DFT results

| compound | system | method | remark | estimated outward translational energy of the desorbed I atom after a recoil of 3.238 eV [eV] | estimated outward translational energy of the desorbed I atom after a recoil of 3.416 eV [eV] | estimated outward translational energy of the desorbed I atom after a recoil of 3.621 eV [eV] |
|---|---|---|---|---|---|---|
| Si(111), with one H on each top Si atom, then modified (H replaced by I: 7.8 per nm²) | recoil ejection of I from the surface, kick along the outward normal to the I atom, which has 1 I-Si bond to the surface and is outermost, 1.15 nm² cell at 0 K | r²SCAN molecular dynamics | not checked against measurements | 0.04 | 0.20 | 0.41 |